DFT results

Crystal & Symmetry & System & Functional & Remark & Result & experimental value \\
\hline
TiSn & P63/mmc & - & GGA-PBEsol & - & volume 26.1 Å³/atom & - \\
GeSi3 & P-4m2 & +3% biaxial strain in the (100) plane & GGA-PBE & - & lattice constant c 5.703 Å; density 2.920 g/cm³; mean distance to the nearest neighbour 2.419 Å; shortest distance from Ge to its first shell of neighbours 2.442 Å; longest distance from Ge to its first shell of neighbours 2.477 Å; strain normal to the (100) plane -1.170 % & - \\
TiErC4 & Pmmm, No. 47 & at the lattice parameters of ErHfC4 & GGA-PBEsol & - & calculated band gap 0.00 eV & - \\
titanium orthosilicate & P2, No. 3 & - & GGA-PBE & - & lattice constant a 5.926 Å; lattice constant b 5.412 Å; lattice constant c 9.387 Å; density 2.316 g/cm³; mean distance to the nearest neighbour 1.683 Å; β of the conventional cell 90.17 ° & - \\
CuAu-type GaInP2 & - & - & SevenNet-0 (machine-learned potential) & - & bulk modulus 66 GPa & - \\
AlSc4N5 & Immm, No. 71 & (010)-plane biaxial strain: +2.4%, cell clamped out of plane & GGA-PBEsol & - & mean distance to the nearest neighbour 2.201 Å; shortest distance from N to its first shell of neighbours 2.169 Å; longest distance from N to its first shell of neighbours 2.299 Å & - \\
ZrSnO3 & Pm-3m, No. 221 & - & GGA-PBE & - & density 5.879 g/cm³; mean distance to the nearest neighbour 2.261 Å; lattice constant a 4.176 Å; mean distance from the Sn site to its 12 nearest neighbours 2.953 Å & - \\
TiZr2HfO8 & Pm, No. 6 & under uniaxial strain of -1% in the [001] direction & GGA-PBEsol & - & mean electron mass 1.12 m_e & - \\
Nb2Se5 & C2/m & - & GGA-PBE & - & volume 35.4 Å³/atom & - \\
AgPtW6 & Pm-3, No. 200 & - & PET-OMat-S (machine-learned potential) & without LO-TO splitting & top optical phonon 227 cm-1 & - \\
Ni2PtCoSi4 & Pm, No. 6 & (001) plane strained biaxially by -1.2% & GGA-PBEsol & - & volume 12.4 Å³/atom & - \\
Al3ScO6 & R3, No. 146 & under uniaxial strain of +3.6% in the [0001] direction, other dimensions fixed & GGA-PBEsol & - & lowest optical phonon at the zone centre (negative if imaginary) 226.7 cm⁻¹ & - \\
NbVN2 & Ama2 & - & MACE-MPA-0 (machine-learned potential) & - & volume 9.8 Å³/atom & - \\
beta-tin & I4_1/amd, No. 141 & (001)-plane biaxial strain: +2%, cell clamped out of plane & PW91 & - & density of states within about 0.2 eV of the Fermi level 0.539 states/eV per atom; mean Fermi velocity 12.00 10⁵ m/s; energy relative to the unstrained cell 8.313 meV/atom; mean in-plane stress, positive in tension 2.082 GPa & - \\
Sr3Hf2SnO9 & P4/mmm & at 2.5 GPa & r2SCAN meta-GGA & - & calculated band gap 3.95 eV & - \\
In2LuN3 & Immm, No. 71 & - & MACE-MPA-0 (machine-learned potential) & - & lowest optical phonon at the zone centre (negative if imaginary) 105.4 cm⁻¹ & - \\
zinc-blende ZnS & F-43m & +2.25% shear strain between [001] and [110] & GGA-PBEsol & - & mean distance to the nearest neighbour 2.314 Å; shortest distance from S to its first shell of neighbours 2.314 Å; longest distance from S to its first shell of neighbours 2.327 Å & - \\
SrAl4 & I4/mmm & - & GGA-PBEsol & - & lattice constant a 4.413 Å; lattice constant c 11.20 Å; density 2.979 g/cm³; mean distance to the nearest neighbour 2.780 Å & a = 4.462 Å (BaAl4 type), density 2.948 g/cm³ (X-ray density) \\
Pd3IrPt2Ge3 & Pm & +1.5% biaxial strain in the (010) plane & PET-OMat-S (machine-learned potential) & - & energy relative to the unstrained cell 3.309 meV/atom; mean in-plane stress, positive in tension 2.007 GPa & - \\
PbCdSTe & R3m, No. 160 & at the lattice parameters of CdSnSTe & HSE06 hybrid DFT & - & calculated smallest direct gap 1.484 eV & - \\
GeO2 & Fm-3m & - & rigid-ion Morse (force field) & - & energy relative to the Pccn structure 707.2 meV/atom & - \\
tungsten triselenide & P-42_1m, No. 113 & - & GGA-PBE & - & energy of formation -0.02 eV/atom & - \\
Al2GaP3 & P3m1, No. 156 & - & HSE06@PBE & - & calculated band gap 2.35 eV & - \\
Bi6S2Se3Te4 & Cm, No. 8 & - & DFT-LDA & doubtful: it includes the strain energy of another functional's geometry & energy of formation -0.31 eV/atom & - \\
Mn3W3B4 & Amm2, No. 38 & under uniaxial strain of +3% in the [001] direction & PW91 & - & density of states within about 0.2 eV of the Fermi level 0.496 states/eV per atom; spin polarisation near the Fermi level 8.45 %; largest spin moment on one atom 2.321 μB & - \\
Zr3HfS8 & P-43m, No. 215 & - & DFT-LDA & - & energy of formation -1.64 eV/atom & - \\
SnGe & P-6m2, No. 187 & (11-20) plane strained biaxially by +2% & PET-OMat-S (machine-learned potential) & - & energy relative to the unstrained cell 6.930 meV/atom; mean in-plane stress, positive in tension 1.808 GPa & - \\
Pb3SnTi2O9 & Cm & -1% uniaxial strain along [010] & r²SCAN+SOC & - & calculated band gap 2.51 eV & - \\
ScVTe10 & - & sheet & GGA-PBE & - & lattice constant a 3.936 Å; lattice constant b 13.67 Å; mean distance to the nearest neighbour 2.852 Å; height between the outermost atoms 5.368 Å; shortest distance from V to its first shell of neighbours 2.833 Å; longest distance from V to its first shell of neighbours 2.853 Å & - \\
MgZnSe2 & P4/mmm & - & optB88-vdW & - & mean Fermi velocity 3.394 10⁵ m/s & - \\
rutile (titanium dioxide) & - & - & GGA-PBEsol & - & static permittivity 445.2 & static permittivity 173 (rutile, single crystal, along the principal crystal axis) \\
AlFe2BiO6 & R3, No. 146 & (0001) plane strained biaxially by -3% & GGA-PBE & - & mean electron mass 1.89 m_e & - \\